1. TbCo2Si2(103) surface (space group I4/mmm), without spin polarization: r²SCAN surface energy 1.93 J/m2